{"compound": "YCuSSe", "space_group": "P3m1, no. 156", "method": "DFT (r2SCAN)", "volume per atom [Å^3/atom]": 22}